crystal, symmetry, system, theory, result
FePtNi6, P4/mmm, -, GGA-PBEsol, average DOS within approximately ±0.2 eV of the Fermi level 1.251 states/eV per atom; spin polarization near the Fermi level -61.61 %; maximum local spin moment 2.809 μB
Na₂NiO₂ (sodium nickel oxide), Immm, +1% uniaxial strain along [100], PET-MAD-S 1.6 (machine-learned potential), minimum optical phonon frequency ω_min at the Γ point (imaginary modes negative) 145.9 cm^-1
fcc lead, -, -, LDA, average DOS within approximately ±0.2 eV of the Fermi level 0.477 states/eV per atom; ⟨v_F⟩ 14.59 10⁵ m/s
HfSnS4, Cmmm, -, GGA-PBEsol, average DOS within approximately ±0.2 eV of the Fermi level 0.088 states/eV per atom